cubic BN by DFT (LDA) -> calculated band gap 4.35 eV; vs measured: band gap 6.0 eV (cubic, uncertainty 0.5 eV, X-ray emission spectra)
Hf2ZrCN2 (#164) by DFT-r2SCAN -> heat of formation -1.70 eV/atom
VNbCB (R3m) by DFT-PBEsol -> density 6.698 g/cm^3, mean nearest-neighbour distance 2.141 Å, a 3.083 Å, unit-cell edge length c 15.06 Å, mean bond length between the B site and its 6 nearest neighbours 2.204 Å
InAl2BN4 (P-42m), -1% uniaxial strain along [001] by DFT-PBEsol -> ⟨ε⊥⟩ 0.329 %
B20 RuSi by DFT-PBEsol -> V/N 12.9 Å3/atom
antiperovskite Sr3PbO by DFT-PBEsol -> GH 37.27 GPa, Hill Young's modulus EH 88.27 GPa, elastic constant C11 90.90 GPa, elastic constant C12 24.40 GPa, elastic constant C44 40.22 GPa, VRH Poisson's ratio 0.184
yttrium zirconium boride (Y3ZrB8) (#191) by PET-OMAD-S (machine-learned potential) -> Debye temperature (elastic) 788.4 K
Li-Pd-Ga compound Li2PdGa (#216) by rev-vdW-DF2 -> calculated band gap 0.00 eV
Pt-Au compound PtAu (#123) by DFT-PBE -> enthalpy of mixing ΔH_mix with respect to pure Fm-3m platinum and Fm-3m gold 79.05 meV/atom
gallium aluminum arsenide (Ga3AlAs4) (#115) by DFT (LDA) -> V/N 22.3 Å3/atom
HfSiC2 (R3m) by DFT-PBE (remark: doubtful) -> me* 0.67 m0
ruthenium osmium silicide (RuOsSi2) (#123) by PET-OMAD-S (machine-learned potential) -> compression modulus 266 GPa
Li3Ag (Pm-3m) by r2SCAN+D4 (remark: doubtful: the cell and its end members may not have kept one structure) -> enthalpy of mixing ΔH_mix with respect to pure Fm-3m lithium and Fm-3m silver -72.49 meV/atom
tetragonal SrWO4 by DFT-PBEsol -> GH 31.96 GPa, Hill Young's modulus EH 83.46 GPa, elastic constant C11 120.1 GPa, elastic constant C12 64.57 GPa, elastic constant C13 44.27 GPa
indium gallium arsenide (InGaAs2) (#115), on the lattice of InGaP2 by HSE03 -> calculated smallest direct gap 1.277 eV; vs measured: Ga0.5In0.5As (alloy, F-43m): band gap 0.72 eV (polycrystal, 300 K, direct, n = 5e16 to 2.5e18 cm-3, photoconductivity)
L12 NbZn3 (Pm-3m) by PET-OMAD-S (machine-learned potential) (remark: without LO-TO splitting) -> highest-frequency Γ mode without LO–TO splitting 247 cm⁻¹